Simulation summary

With r²SCAN+rVV10, we obtain for Au3BSe3 (R3c) a calculated band gap of 0.97 eV.
With r2SCAN, we obtain for YbMgGe (Pnma) a net moment of 0.00 μB/atom.